| Crystal | System | Theory | Remark | Result |
|---|---|---|---|---|
| tetragonal (P42/nmc) ZrO2 with Ge on 6.25% of the cation sites | clamped to the polar phase's (001) plane at +1% biaxial strain, in its own lowest orientation, one quasi-random Zr30Ge2O64 cell | HSE06 on r2SCAN+rVV10 geometries | not checked against measurements; the tetragonal cell is distorted, and is tetragonal only on average | theoretical energy gap (counting any defect levels) 5.90 eV |
| Hf0.5Zr0.5O2:Al,Ti (P21/c monoclinic), Al on 12.5% and Ti on 6.25% of cation sites, compensating vacancies on 3.12% of O sites | stress-free, one quasi-random Hf13Zr13Al4Ti2O62 cell | GGA-PBEsol | not checked against measurements | theoretical energy gap (counting any defect levels) 2.96 eV |
| tetragonal P42/nmc HfO2 with Sc substituting 12.5% of the cation sites and charge-compensating vacancies on 3.12% of the O sites | stress-free, one quasi-random Hf28Sc4O62 cell | HSE06 on r2SCAN+rVV10 geometries | not checked against measurements; the tetragonal cell is distorted, and is tetragonal only on average | theoretical energy gap (counting any defect levels) 5.99 eV |
| antipolar orthorhombic (Pbca) Hf0.5Zr0.5O2 with Ti on 9.38% of the cation sites | stress-free, one quasi-random Zr15Hf14Ti3O64 cell | HSE06 on r2SCAN+rVV10 geometries | not checked against measurements | theoretical energy gap (counting any defect levels) 4.63 eV |
| polar Pca2₁ ZrO2 containing Sr on 3.12% of cation sites together with compensating O-site vacancies on 1.56% of O sites | (001) film at +1% biaxial strain, one quasi-random Zr31SrO63 cell | HSE06 on r2SCAN+rVV10 geometries | not checked against measurements | theoretical energy gap (counting any defect levels) 5.02 eV |
| rutile-type TiO2 with 2 substitutional Al on the Ti sublattice and 1 vacancy on the O sublattice per 16-formula-unit cell | lowest arrangement found, (110) film at +1% biaxial strain, space group Cm | HSE06 on r2SCAN+rVV10 geometries | not checked against measurements; the rutile cell can't hold a distortion that may lower it; for one orientation of the dopants | theoretical energy gap 3.52 eV |
| polar Pca2₁ ZrO2 containing Y on 6.25% of cation sites together with compensating O-site vacancies on 1.56% of O sites | stress-free, one quasi-random Zr30Y2O63 cell, uniform polarization reversal with the polar and spacer layers swapping roles | HSE06 on r2SCAN+rVV10 geometries | - | theoretical energy gap (at the transition state) 5.12 eV |
| MgO/BeO superlattice (rock salt, (001) orientation) | 1 and 1 cation planes in turn, stress-free, space group P21 | DD-PBE0 on r2SCAN+rVV10 geometries | not checked against measurements; the rock-salt cell is probably only metastable | theoretical energy gap 8.21 eV |
| wurtzite Al0.75Sc0.25N doped with 8.33% La on the cation sites | (0001) film at 0% biaxial strain, one quasi-random Al32Sc12La4N48 cell, lowest unconstrained path found for polarization reversal in 48 formula units | HSE06 on r2SCAN+rVV10 geometries | - | theoretical energy gap (at the transition state) 3.81 eV |
| perovskite SrTiO3 with 4 Ba for Sr in 8 formula units | one quasi-random cell, (110) film at +2% biaxial strain, space group Cc | DD-PBE0 on r2SCAN+rVV10 geometries | not checked against measurements; for one orientation of the dopants | theoretical energy gap 3.79 eV |
| tetragonal (P42/nmc) HfO2 with Ti on 6.25% of the cation sites | clamped to the polar phase's (111) plane at -3% biaxial strain, in its own lowest orientation, one quasi-random Hf30Ti2O64 cell | HSE06 on r2SCAN+rVV10 geometries | not checked against measurements; the tetragonal cell is distorted, and is tetragonal only on average | theoretical energy gap (counting any defect levels) 5.07 eV |
| monoclinic (P21/c) ZrO2 where Ta occupies 12.5% of the cation sites and N occupies 6.25% of the anion sites | stress-free, one quasi-random Zr28Ta4O60N4 cell | HSE | not checked against measurements | theoretical energy gap (counting any defect levels) 4.49 eV |
| layered hexagonal (held flat) GaN with As on 8.33% of the anion sites | stress-free, Ga48N44As4 cell | HSE06 on r2SCAN+rVV10 geometries | this method missed its lab check | theoretical energy gap (counting any defect levels) 2.15 eV |
| rutile-type TiO2 with 2 substitutional Al on the Ti sublattice and 1 vacancy on the O sublattice per 8-formula-unit cell | lowest arrangement found, (110) film clamped to the lattice of RuO2, space group Cm | r2SCAN+rVV10 | not checked against measurements | theoretical energy gap 2.56 eV |
| wurtzite ZnO with Mg on 50% of the cation sites | (0001) film at +3% biaxial strain, one quasi-random Zn24Mg24O48 cell, lowest unconstrained path found for polarization reversal in 48 formula units | HSE06 on r2SCAN+rVV10 geometries | - | theoretical energy gap (at the transition state) 3.76 eV |
| AlN constrained to the flat-layered hexagonal structure with In (8.33% of total cations) progressively filling consecutive cation layers stacked along [0001] | stress-free, Al44In4N48 cell | GGA-PBEsol | the same calculation in HSE06 missed its lab check | theoretical energy gap (counting any defect levels) 2.69 eV |
| perovskite SrTiO3 with 1 Ga and 1 Ta both substituting for Ti per 4 formula units | lowest arrangement found, stress-free, space group P4 | DD-PBE0 on r2SCAN+rVV10 geometries | not checked against measurements | theoretical energy gap 3.57 eV |
| monoclinic (P21/c) Hf0.5Zr0.5O2 with Y on 12.5% of the cation sites, Ge on 6.25% of the cation sites and compensating vacancies on 3.12% of the O sites | stress-free, one quasi-random Hf13Zr13Y4Ge2O62 cell | GGA-PBEsol | not checked against measurements | theoretical energy gap (counting any defect levels) 3.44 eV |
| antipolar orthorhombic (Pbca) ZrO2 with Y on 12.5% of the cation sites and compensating vacancies on 3.12% of the O sites, with the dopants filling adjacent cation planes in turn, normal to the polar phase's c axis | stress-free, Zr28Y4O62 cell | HSE06 on r2SCAN+rVV10 geometries | not checked against measurements | theoretical energy gap (counting any defect levels) 5.21 eV |
| zinc-blende-type AlN alloyed with Ge, with cation-site fractions of 18.8% Ge and 6.25% compensating vacancies | stress-free, one quasi-random Al36Ge9N48 cell | r2SCAN+rVV10 | the same calculation in HSE06 missed its lab check | theoretical energy gap (counting any defect levels) 2.23 eV |
| monoclinic (P21/c) ZrO2 where Sc occupies 3.12% of the cation sites and F occupies 1.56% of the anion sites | stress-free, one quasi-random Zr31ScO63F cell | HSE | not checked against measurements | theoretical energy gap (counting any defect levels) 5.33 eV |
| zincblende GaN with 4.17% Gd cation substitution | stress-free, one quasi-random Ga46Gd2N48 cell | HSE06 on r2SCAN+rVV10 geometries | this method missed its lab check; 4f levels left out | theoretical energy gap (counting any defect levels) 3.07 eV |
| Pca2_1 Hf0.5Zr0.5O2:(Gd,Si) with 6.25% Gd and 3.12% Si on the cation sublattice and 1.56% charge-compensating V_O on the O sublattice | stress-free, one quasi-random Zr15Hf14Gd2SiO63 cell | r²SCAN | not checked against measurements; 4f levels left out | theoretical energy gap (counting any defect levels) 4.18 eV |
| rock salt GaN with In on 16.7% of the cation sites | stress-free, one quasi-random Ga40In8N48 cell | GGA-PBEsol | the same calculation in HSE06 missed its lab check | theoretical energy gap (counting any defect levels) 0.91 eV |